DFT results

HSE06 run on SiO₂ film on (112̄0)-oriented 4H-SiC, C atom (bonded to 3 Si at 1.78 to 1.79 Å; 2.1 Å from the defect's centre; 3.5 Å into the 4H-SiC from the interface) at a Si vacancy (charge -3; spin moment 1 μB; 5.3 Å into the 4H-SiC from the interface) in a stack (remark: one small model of the interface) finished: ground-state C partial charge from intrinsic atomic orbitals = -1.18 e